Within HSE06 on r²SCAN geometries, an O atom (bonded to 2 In and 1 Zn; 3.43 Å from the defect) at interstitial H (charge -1; as a hydroxyl; nearest metals In at 2.6 Å, In at 2.7 Å, Ga at 2.8 Å, In at 2.8 Å and In at 3.0 Å) in InGaZnO4 quenched into the amorphous state at 270 K ps⁻¹ (remark: such values missed their lab check; a learned potential made the glass; metals trap two of the electrons, and in HSE06 such forms are almost never as stable as charge +1; includes a lasting rearrangement of the glass) is found to have a ¹⁷O NMR quadrupolar coupling parameter C_Q of 5.10 MHz.